At the r²SCAN level, the (101) surface of FeNiBe2 in P4/mmm shows a specific surface energy of 2.68 J m-2.

At the HSE06 level, TlPaO3 in Pm-3m shows a total magnetic moment per atom of 0.00 μB/atom.

According to r²SCAN, a tetragonal TcAlSi(001) slab in P4/nmm has a specific surface energy of 1.97 J m-2.

At the r²SCAN level, cubic Ba$_2$HgTeO$_6$ in Fm$\bar{3}$m shows a bulk modulus of 120 GPa.

According to r²SCAN+rVV10, KGaTe2 in C2/c has a volume per atom of 35.1 Å^3/atom.

According to r²SCAN, orthorhombic RuSi$_2$ in Cmce has an optical dielectric constant calculated with r2SCAN of 17.89.

According to derived from AMSET without the carriers' screening of phonons (r²SCAN's bands fitted to HSE06's, with spin-orbit coupling), and from the phonons' Boltzmann equation (r²SCAN), SrNb2O4 in Pbcm has a p-type zT_max at 600 K with κ$_{lat}$ extrapolated from 300 K of 0.020.

According to PBE0, rhombohedral RbScTi$_2$O$_6$ in R$\bar{3}$ has an electronic dielectric constant of 3.26, a frequency of the softest optical mode at the Brillouin-zone center of 53 1/cm and a highest zone-centre phonon wavenumber with the longitudinal-optical (LO) correction of 759 1/cm.

According to r²SCAN, tetragonal Li$_5$Ag$_2$As in P4/mmm has a volume per atom of 15.3 Å^3/atom.

According to G₀W₀@r²SCAN, orthorhombic CdGeS in Pmn2$_1$ (start: r²SCAN, carriers: electrons) has a m$_e$* (G0W0, lightest direction) of 0.11 m_0, a maximum eigenvalue of the G0W0 electron effective mass tensor of 0.12 m_0, an assured electron density-of-states effective mass (G0W0) of 0.11 m_0, an electron complexity factor (G0W0) of 0.9 and an assured Fermi surface complexity factor for electrons from G0W0 of 0.9.

According to strained cells' stresses (r²SCAN+rVV10), TlCu2TaTe4 in C2 (temperature: 600, bands: hse06, carriers: holes, doping: 19) has a longitudinal elastic constant supplied to AMSET of 39 GPa.

At the SCAN level, orthorhombic Tl$_2$Nb$_2$O$_7$ in Imma shows a formation energy from the elements of -2.13 eV/atom.

At the r²SCAN level, rhombohedral BiTiWO$_6$ in R3 shows a formation energy from the elements of -2.25 eV/atom.

According to r²SCAN, hexagonal K$_3$SrSi$_8$ in P6/mmm has a mass per unit volume of 2.46 g/cm^3, a ΔE vs. competing phases of 136 meV/atom, an E$_{coh}$ of 3.52 eV/atom and an electronic density of states at the Fermi level N(E$_F$) of 0.43 per eV per atom.

According to r²SCAN+U, trigonal Be$_{15}$Cr$_2$O$_{18}$ in P$\bar{3}$1m has a formation energy from the elements of -2.91 eV/atom.

According to r²SCAN, CuAlS2 in P-4m2 has a G of 38 GPa and a Young modulus of 99 GPa.

At the HSEsol level, orthorhombic BaPbHf$_2$Se$_2$S$_4$ in Pmn2$_1$ shows a total magnetic moment per atom of 0.00 μB/atom.

At the a learned potential, harmonic, on a structure that the potential relaxed and DFT didn't level, NaGdTi₂O₆ in Cmc2₁ shows a minimum optical mode frequency at Γ from a machine-learning force field (MLFF, imaginary modes negative) of 65 1/cm, a highest Γ-point phonon frequency without LO-TO splitting (machine-learning potential) of 856 1/cm, a lowest phonon frequency at cell-doubling wavevectors from a machine-learning potential (negative if imaginary) of -73 1/cm, a most negative phonon frequency (MLIP, 0 if no imaginary modes) of -73 1/cm and a maximum phonon frequency (machine-learning potential) of 898 1/cm.

At the HSE06 level, monoclinic Li$_2$ZnNi$_2$TiO$_6$ in C2/m shows a computed VBM–CBM gap of 4.15 eV.

At the isotropic Eliashberg theory in r²SCAN level, orthorhombic Zr$_4$Nb$_4$Ni in Cmcm (spin-orbit: if heavy) shows an isotropic Eliashberg T$_c$ of 9.4 K.

According to r²SCAN, an ilmenite FeTiO$_3$(10$\bar{1}$7) slab has a specific surface energy of 0.84 J m-2.

According to HSE06, cubic PtSeS in F$\bar{4}$3m has a computed direct band gap of 1.81 eV, a mass per unit volume of 7.61 g/cm^3 and a ΔE vs. competing phases of 8 meV/atom.

At the r²SCAN+rVV10 level, a tetragonal SrPb$_4$Se$_5$(130) slab in I4/m shows an ionization energy of 4.66 eV.

According to vdW-DF3-opt2, trigonal ordered Ga$_2$SiAsTe$_{0.5}$Se$_{1.5}$ in P3m1 has a mass per unit volume of 4.71 g/cm^3 and a ΔE vs. competing phases of 39 meV/atom.

According to PBEsol, trigonal Mg$_3$Zr$_9$C$_2$N$_{10}$ in P$\bar{3}$m1 has a bulk modulus of 240 GPa.

At the HSE06 level, Rb2GaAlSn4 in P21 shows a computed direct band gap of 1.10 eV.

According to r²SCAN, orthorhombic Zr$_3$CuO in Cmcm has a formation energy from the elements of -1.28 eV/atom.

According to a learned potential, harmonic, on a structure that the potential relaxed and DFT didn't, orthorhombic TaW$_2$B$_4$ in Immm has a minimum optical mode frequency at Γ from a machine-learning force field (MLFF, imaginary modes negative) of 135 1/cm, a highest Γ-point phonon frequency without LO-TO splitting (machine-learning potential) of 744 1/cm, a lowest phonon frequency at cell-doubling wavevectors from a machine-learning potential (negative if imaginary) of 47 1/cm, a most negative phonon frequency (MLIP, 0 if no imaginary modes) of 0 1/cm, a maximum phonon frequency (machine-learning potential) of 762 1/cm and an average phonon frequency from a machine-learning interatomic potential of 404 1/cm.

According to HSE06, orthorhombic Li$_2$Ti$_3$Fe$_2$Co$_2$Ge$_3$ in Imm2 has a computed direct band gap of 1.47 eV.

According to r²SCANh, monoclinic FeV$_2$O$_6$ in C2/c has a computed VBM–CBM gap of 0.98 eV.

At the G₀W₀@r²SCAN level, orthorhombic Ag$_5$Ta$_3$F$_{20}$ in Cmm2 shows an onset energy of fast electron-initiated impact ionization (G0W0) of 10.1 eV, an electron lifetime τ(E$_c$ + 15 eV) from G_0W_0 of 2.74 fs and a computed G₀W₀ QP energy gap taken as input to the ionization rates of 4.86 eV.

According to r²SCAN+rVV10, monoclinic Cu$_3$ZrTeI$_5$ in Cm has a volume per atom of 31.1 Å^3/atom.